[HSE06 ΔSCF on r2SCAN+rVV10 geometries] fluorinated m-HfO2(-111) slab with 18.3 F atoms per nm² of surface, surface Hf atom (bonded to 5 F and 2 O, and to Cl of the adsorbate; 1.0 Å below the adsorbate-free surface's top heavy atom) beside intact adsorbed TaCl5, adsorbate coverage of 0.76 per nm² (remark: its lab check passed, but had no case like this; the surface is metastable, as it has a lower form; partly dissociated, with a bond stretched by over 18%; its calibration, in a metal, may not carry over; a bond of the surface opens; less sure, as electrons probably drifted into a level that the hole pulls down; less sure for a transition metal in a compound): BE(Hf 4f7/2) relative to E_vac of the surface prior to adsorption (single-line experimental calibration) = 25.91 eV